DFT results

crystal; symmetry; system; theory; result
RuNi2Cu2Al5; -; (110)-oriented film, about 8 Å thick (on the ordered crystal's own axes); HSE12s; density of states within about 0.2 eV of the Fermi energy 0.287 states/eV per atom
tetragonal Ir2CoNi(100); I-4m2; 3.6 Å film; HSEsol; "density of states within about 0.2 eV of the Fermi energy 0.530 states/eV per atom; spin polarization near E_F -13.27 %; maximum atom-resolved spin moment 2.219 μB"
orthorhombic MgSi2O5(001); Cmcm; 19.2 Å film; rVV10; E_vac − E_VBM 7.37 eV
tetragonal PtAu4Ag4(110); I4/mmm; 12.1 Å film; DFT (PBEsol); surface energy 1.14 J m⁻²
tetragonal HfCoGe; P4/nmm; -; HSE06 hybrid DFT; density of states within about 0.4 eV of the Fermi energy 0.449 states/eV per atom
tetragonal La2NiAu3Ge4; P-4m2; neutral germanium-site vacancy (VGe) (site 2 of 3), 30-atom cell; r2SCAN meta-GGA; density of states within about 0.4 eV of the Fermi energy 0.491 states/eV per atom
trigonal Sc3Pd2In4; P3; scandium-site hafnium (HfSc), 1 in 9; DFT (PBEsol); substitutional energy 0.85 eV
hexagonal TiPt2Ga(10-10); P63/mmc; 3.6 Å film; r2SCAN meta-GGA; WF 4.40 eV